Compound  Space group  Case  Theory  Remark  Distance between Li and its 4 nearest As neighbours [Å]  Spring constant along the Li–As axis for each of the 4 nearest As atoms [eV/Å²]
GaAs  -  Li_Ga center, q = -2  HSE06 hybrid DFT  from a small supercell, whose images affect the defect strongly  2.41  3.4
zinc-blende InAs  F-43m  Li on In's site, charge -2  HSE06 hybrid DFT  -  2.51  2.4